Simulation summary

DFT (r2SCAN) gives HfPd6In5 intermetallic (No. 65) an elastic constant (C11) of 203 GPa, an elastic constant (C12) of 82.9 GPa, an elastic constant (C13) of 124 GPa, an elastic constant (C22) of 200 GPa, an elastic constant (C23) of 120 GPa and an elastic constant (C33) of 152 GPa.

DFT (r2SCAN) gives Y3SbS2 (No. 164) a mean Bader basin volume (Y) of 16.0 Å³, a mean Bader basin volume (Sb) of 38.5 Å³ and a mean Bader basin volume (S) of 28.3 Å³.